At the PBE0-D3(BJ)//ωB97X-D3(BJ) level, the formation of the ZrCl(OH)⁺/Cl⁻ ion pair in electron collisions with free ZrCl$_2$(OH) molecules (remark: not checked against measurements) shows a thermochemical threshold at 0 K of 8.47 eV.
According to r2SCAN-D4//ωB97X-D3(BJ), the ionizing electron–SiH$_3$(OH) collision in the gas phase that yields the SiH$_3$ cation, a neutral OH fragment and 2 free electrons (remark: not checked against measurements) has a thermochemical threshold at 0 K of 13.32 eV.
According to r2SCAN-D4//ωB97X-D3(BJ), the gas-phase dissociative electron attachment e⁻ + ScCl2(NHMe) → ScCl(NHMe) + Cl⁻ (remark: not checked against measurements) has a thermochemical threshold at 0 K of 1.88 eV.
According to PBE0-D3(BJ)//ωB97X-D3(BJ), the gas-phase dissociative ionization e⁻ + MgH(OiPr) → Mg(OiPr) + H⁺ + 2 e⁻ (remark: not checked against measurements) has a thermochemical threshold at 0 K of 16.40 eV.
According to B2GP-PLYP-D3(BJ)//ωB97X-D3(BJ), the formation of the CBr$_2$⁺/O⁻ ion pair in electron collisions with free COBr$_2$ molecules (remark: not checked against measurements) has a thermochemical threshold at 0 K of 14.56 eV.
At the ωB97M-V//ωB97X-D3(BJ) level, dissociative electron ionisation of isolated Rh(OH)$_3$ (products: Rh(OH)$_2$, OH⁺, 2 e⁻) (remark: not checked against measurements) shows a thermochemical threshold at 0 K of 15.51 eV.
At the B2GP-PLYP-D3(BJ)//ωB97X-D3(BJ) level, the electron-induced loss of a singly charged iodine cation from gas-phase AlH$_2$I leaving neutral AlH$_2$ and 2 free electrons (remark: not checked against measurements) shows a thermochemical threshold at 0 K of 13.87 eV.
According to PBE0-D3(BJ)//ωB97X-D3(BJ), the gas-phase dissociative electron attachment e⁻ + Ti(NMe2)(OH)3 → Ti(NMe2)(OH)2 + OH⁻ (remark: not checked against measurements) has a thermochemical threshold at 0 K of 2.88 eV.
At the r2SCAN-D4//ωB97X-D3(BJ) level, dissociative electron attachment to gas-phase MnH(CO)5 yielding Mn(CO)5⁻ + H (remark: not checked against measurements; the double hybrid and the other functionals disagree) shows a thermochemical threshold at 0 K of -0.02 eV.
According to ωB97M-V//ωB97X-D3(BJ), the gas-phase dissociative ionization e⁻ + MgCp(SH) → MgCp⁺ + SH + 2 e⁻ (remark: not checked against measurements) has a thermochemical threshold at 0 K of 10.17 eV.
According to PBE0-D3(BJ)//ωB97X-D3(BJ), the gas-phase dissociative electron attachment e⁻ + AsH2(vinyl) → AsH(vinyl) + H⁻ (remark: not checked against measurements) has a thermochemical threshold at 0 K of 2.25 eV.
According to ωB97M-V//ωB97X-D3(BJ), the formation of the CrOBr$_2$⁺/Br⁻ ion pair in electron collisions with free CrOBr$_3$ molecules (remark: not checked against measurements; spin-contaminated) has a thermochemical threshold at 0 K of 8.46 eV.